Simulation summary

compound	symmetry	method	remark	formation energy per atom [eV/atom]
tetragonal CaLa5	P4/mmm, #123	OFR2	doubtful: it includes the strain energy of another functional's geometry	0.02
hexagonal Mg3Y3AuCu2	P-62m, #189	HSE06 hybrid DFT	doubtful: it includes the strain energy of another functional's geometry	-0.37
orthorhombic In3Se2	Fdd2, #43	DFT (PBEsol)	-	-0.32
tetragonal Ca4GaP	P4/mmm, #123	WC	doubtful: it includes the strain energy of another functional's geometry	-0.62